First-principles data

2H-aluminum monophosphide by r²SCAN (remark: without LO-TO splitting) -> highest phonon wavenumber at q = 0 (without LO–TO splitting) 439 cm-1
C2 Si1 Ti1 (P3m1) by GGA-PBE (remark: without LO-TO splitting) -> highest phonon wavenumber at q = 0 (without LO–TO splitting) 790 cm-1
Co1 Pd1 Si4 Ti2 (Pm) by MACE-MPA-0 (machine-learned potential) (remark: without LO-TO splitting) -> highest phonon wavenumber at q = 0 (without LO–TO splitting) 338 cm-1
Ag2 As1 Au1 S4 (P$\bar{4}$2m) by WC (remark: without LO-TO splitting) -> highest phonon wavenumber at q = 0 (without LO–TO splitting) 295 cm-1